First-principles data

| Compound | Case | Theory | Remark | Dissociation energy at 0 K [eV] |
|---|---|---|---|---|
| dissociation of gaseous SnClI2⁺ into SnI2 and Cl⁺ | - | ωB97M-V//ωB97X-D3(BJ) | not checked against measurements | 7.13 |
| gas-phase dissociation Ru(EtCp)(CO)⁺ → Ru(EtCp) + CO⁺ | - | ωB97M-V//ωB97X-D3(BJ) | not checked against measurements | 10.22 |
| Cl⁻ + AlCl(OH) dissociation channel of isolated AlCl2(OH)⁻ | - | ωB97M-V//ωB97X-D3(BJ) | not checked against measurements | 2.30 |
| reaction Ga(OH)3⁺(g) → Ga(OH)2(g) + OH⁺(g) | - | ωB97M-V//ωB97X-D3(BJ) | not checked against measurements | 6.37 |
| CoCl(PH3)⁻ + Cl dissociation channel of isolated CoCl2(PH3)⁻ | - | ωB97M-V//ωB97X-D3(BJ) | not checked against measurements | 4.89 |
| the gas-phase dissociation InF3(PMe3)⁺ (in loosely held pieces) → InF3⁺ + PMe3 | - | ωB97M-V//ωB97X-D3(BJ) | not checked against measurements | 5.57 |
| gas-phase dissociation GaH2(OiPr)⁺ → GaH2⁺ + OiPr | - | ωB97M-V//ωB97X-D3(BJ) | not checked against measurements | 1.91 |
| gas-phase dissociation NiH(acac)⁻ → NiH⁻ + acac | acac: acetylacetonato | ωB97M-V//ωB97X-D3(BJ) | not checked against measurements; a ground state's spin is unsure | 4.35 |
| ZrHCl⁺ → ZrCl⁺ + H (gas phase) | - | ωB97M-V//ωB97X-D3(BJ) | not checked against measurements | 2.64 |
| gas-phase dissociation Ru(EtCp)⁺ → Ru⁺ + EtCp | - | ωB97M-V//ωB97X-D3(BJ) | not checked against measurements; unsure, as CCSD(T) disagrees; an atom's spin-orbit lowering may be too small | 4.63 |
| gas-phase dissociation Hf(MeCp)2(OMe)⁺ → Hf(MeCp)2⁺ + OCH3 | - | ωB97M-V//ωB97X-D3(BJ) | not checked against measurements | 4.93 |
| CuCl(NH3)⁺ → Cu(NH3)⁺ + Cl (gas phase) | - | ωB97M-V//ωB97X-D3(BJ) | not checked against measurements; the double hybrid and the other functionals disagree | 1.78 |
| gas-phase dissociation InMe(OSiH3)⁻ → In(OSiH3) + CH3⁻ | - | ωB97M-V//ωB97X-D3(BJ) | not checked against measurements | 2.55 |
| gas-phase dissociation SiPhF2⁻ → SiPhF⁻ + F | - | ωB97M-V//ωB97X-D3(BJ) | not checked against measurements | 6.14 |
| gas-phase dissociation CuCp(NMe3)⁺ → Cu(NMe3)⁺ + Cp | - | ωB97M-V//ωB97X-D3(BJ) | not checked against measurements | 2.10 |
| CH2⁻ + S dissociation channel of isolated H2CS⁻ | - | ωB97M-V//ωB97X-D3(BJ) | not checked against measurements | 5.53 |